DFT results

Crystal & Case & Theory & Remark & Initial-state O 1s binding-energy shift (relative to its element's mean in the defect-free film) [eV] & Initial-state O 1s binding-energy shift (relative to the same atom without the defect) [eV] \\
\hline
amorphous InGaZnO4 (cooled at 270 K/ps) & O atom (bonded to 2 Ga and 1 Zn; 2.95 Å from the defect) at an O vacancy holding one H (charge +1; as H on metal; the missing O was bonded to 2 In, 1 Ga and 1 Zn; nearest metals In at 2.0 Å, Zn at 2.2 Å, In at 2.8 Å, Ga at 3.3 Å and Ga at 3.5 Å) & r2SCAN & not checked against measurements; a learned potential made the glass; includes a lasting rearrangement of the glass; without the cell's charged background, about 0.2 eV higher per unit of positive charge; with the core hole its sign may differ & -0.02 & -0.28 \\